Simulation summary

At the HSE06 level, AlGaS$_3$ (Cc) (remark: doubtful: it includes the strain energy of another functional's geometry) shows a mixing enthalpy with respect to Cc Ga$_2$S$_3$ and Cc Al$_2$S$_3$ of 2.037 meV per atom.